Simulation summary

r2SCAN gives RhPt2Au (R-3m) a real part of the dielectric function at 633 nm of -19 and an absorptive part ε_2 of the complex permittivity for 633 nm light of 24.

r2SCAN predicts that intermetallic FeCo2 (No. 63) has a real part of the dielectric function at 633 nm of -2.2 and an absorptive part ε_2 of the complex permittivity for 633 nm light of 16.

r2SCAN predicts that EuAu2Si2 (I4/mmm) has a real part of the dielectric function at 633 nm of 2.6 and an absorptive part ε_2 of the complex permittivity for 633 nm light of 13.

r2SCAN predicts that Sc2TiNbN4 (scandium titanium niobium nitride) (No. 10) has a real part of the dielectric function at 633 nm of -6.7 and an absorptive part ε_2 of the complex permittivity for 633 nm light of 5.3.